We ran DFT-r2SCAN on the SrMgPdSi₂ (100) surface (I4̄m2) (6.3 Å thick film) and found that its workfunction is 3.66 eV.
When Mg₅CdSSe₅ (P31m) is calculated with DFT-PBEsol, the atomic volume is 25.9 Å³/atom.